Simulation summary

r2SCAN meta-GGA run on SrCaPd4Sn2 [P-6m2], Ba substituting for Ca, 1 in 4 finished: substitution energy = 0.39 eV
r²SCAN+D3(BJ)-ATM run on monoclinic TaHf₂TiSe₈ [P2/m], Bi-for-Hf substitution (site 1 of 2), substituted fraction x = 1/4 (remark: doubtful: it includes the strain energy of another functional's geometry) finished: substitution energy = 4.80 eV
MACE-MPA-0 (machine-learned potential) run on hexagonal WMnN₂ [P6₃/mmc], Sb-for-W substitution, substituted fraction x = 1/8 finished: substitution energy = 5.82 eV
r²SCAN-L run on orthorhombic RhIr₄La₂Ge₃ [C222], Fe-for-Ir substitution (site 1 of 3), substituted fraction x = 1/12 (remark: doubtful: it includes the strain energy of another functional's geometry) finished: substitution energy = 1.36 eV
HSE06+D3(BJ) run on triclinic InClBr₂ [P1], I-for-Cl substitution (site 2 of 2), substituted fraction x = 1/8 (remark: doubtful: it includes the strain energy of another functional's geometry) finished: substitution energy = 0.59 eV
MACE-MPA-0 (machine-learned potential) run on tetragonal Pt₉YMg₂ [P4/mmm], Ag-for-Mg substitution, substituted fraction x = 1/4 finished: substitution energy = 2.62 eV
DFT (PBEsol) run on monoclinic TaTe₄ [C2/c], Mn-for-Ta substitution, substituted fraction x = 1/6 finished: substitution energy = 1.66 eV
HSE06 hybrid DFT run on monoclinic BiTl₂YS₄ [P2/m], Pb-for-Bi substitution, substituted fraction x = 1/4 finished: substitution energy = 0.72 eV
r2SCAN meta-GGA run on Ga3Al3PSb5 [Pmm2], Sn substituting for Sb (site 4 of 5), 1 in 10 finished: substitution energy = 1.03 eV
PET-MAD-S 1.6 (machine-learned potential) run on monoclinic Pb₇Se₅Te₂ [C2/m], Ga-for-Pb substitution (site 1 of 4), substituted fraction x = 1/21 finished: substitution energy = 0.77 eV
PET-OMat-S (machine-learned potential) run on CaNiSi2 [C2/c], Pb substituting for Si (4-fold site), 1 in 16 finished: substitution energy = 1.84 eV
r²SCAN+D3(BJ) run on tetragonal Zn₂HgMgS₄ [I-42m], Se-for-S substitution, substituted fraction x = 1/16 finished: substitution energy = 0.40 eV